First-principles data

HfSi2 [Cmcm, orthorhombic], antisite disorder, degree of long-range order η = 0.76, 1 for perfect order, 0 for a random alloy / GGA-PBEsol (remark: the lattice partly rebuilt itself on relaxing) / typical Hf–Hf nearest-neighbor distance 3.19 angstrom / typical interatomic distance from hafnium to the closest silicon atom 2.65 angstrom / typical Si–Si nearest-neighbor distance 2.43 angstrom